Computed values

With GGA-PBE, we obtain for the (111) surface of Pa3As (Pm-3m) a surface energy γ of 1.34 J/m2.
Calculations on SnS:Na (N_Na = 10^18.3 cm⁻³, T_growth = 350 °C, anion share = 1) with VASP (PBEsol with hybrid band edges) (remark: an upper limit) yield a log10 of the compensating charge density in e/cm³ of 12.
With r²SCAN, we obtain for strontium hafnate (SrHfO3) (Pnma) a V/N of 13.7 Å³ per atom.
With VASP (PBE), we obtain for the (001) surface of Ge-containing Si at +0.5% strain and a relative Te chemical potential of −0.65 eV a surface free energy of 0.793 J/m2, a mean surface stress of -0.814 N/m, a margin to a phase boundary of 0.43 eV and an energy of the segregated relative to the unsegregated state of -0.0215 eV.
With HSE, we obtain for lutetium oxychloride (LuOCl) (P4/nmm) a theoretical energy band gap of 6.52 eV.
With our DFT code (PBE, five facets), we obtain for L1_2 Pd3Hf at Hf richness 0.84 an A_{100}/A_total of 10.3 %, a dominant-facet area fraction of 77.5 %, a spread of work function values of 339 meV and a mean surface stress of 1.74 N/m.
With r²SCAN, we obtain for HfSi2 (Pmmn) a magnetic moment of 0.00 μ_B/atom.
With r²SCAN, we obtain for Ba2LaTaO6 (C2/m) a magnetic moment of 0.00 μ_B/atom.